DFT results

cubic RbMnCrF6 [F-43m] by r2SCAN => volume per atom 15 A^3/atom
rhombohedral CsRuCl6 [R-3] by r²SCAN+rVV10 => magnetic moment 0.0 μB per atom
hexagonal NaMn6Ge6 [P6/mmm] by PBE => ρ_calc 6.94 g/cm3, cohesive energy (E_coh) 3.71 eV/atom, Fermi-level density of states 0.52 per eV per atom
orthorhombic CoF4 (cobalt(IV) fluoride) [Cmce] by r2SCAN => magnetic moment 1.0 μB per atom
TaNbSi [Pnma] by PBE => ρ_calc 10.08 g/cm3, formation energy with respect to competing phases 14 meV per atom, cohesive energy (E_coh) 7.14 eV/atom, Fermi-level density of states 0.36 per eV per atom
cubic Mn3Si3B2O12 [Ia-3d] by r²SCAN+U => formation enthalpy -2.3 eV/atom
manganosite (manganous oxide), start: r²SCAN by spin-polarised G₀W₀@r²SCAN (with PBE+U's spin-orbit coupling added) => G0W0 quasiparticle band gap including spin-orbit coupling (r2SCAN starting point) 2.76 eV, energy separation between spin-up and spin-down conduction band minima from single-shot GW on r2SCAN with SOC 0.00 eV, spin-orbit-corrected offset of the lowest empty d level above E_C in single-shot GW starting from r2SCAN 1.79 eV
orthorhombic K2PtAs2 [Cmcm] by PBE => ρ_calc 4.49 g/cm3, cohesive energy (E_coh) 3.16 eV/atom
orthorhombic LaEuO2I2 [Pmma] by r2SCAN => formation enthalpy -2.8 eV/atom
orthorhombic Sc2Fe2SiP [Pmc21] by r2SCAN => largest local moment 2.59 μB, magnetization 0.57 T, absolute DOS spin polarization at E_F 35 %, energy gain of the FM state over the most stable alternative spin configuration 6 meV per magnetic atom
tetragonal Ca3MgSe4 [I4/mmm] by HSE06 => magnetic moment 0.0 μB per atom
CsAlVF6 [F-43m] by r2SCAN => formation enthalpy -3.3 eV/atom
rhombohedral Th2BeSiC [R3m], nonmagnetic calculation by r2SCAN => compression modulus 123 GPa
alpha-PbCl2-type manganous fluoride by r²SCAN+U => ρ_calc 4.75 g/cm3, formation energy with respect to competing phases 57 meV per atom [measured: MnF2 (P42/mnm): density = 3.98 g/cm³ (given as specific gravity)]
hexagonal La3Mg3Ag2Zn [P-62m] by PBE => formation enthalpy -0.3 eV/atom
trigonal Cs2Ba3Sn12 [P-31m] by r2SCAN => formation enthalpy -0.4 eV/atom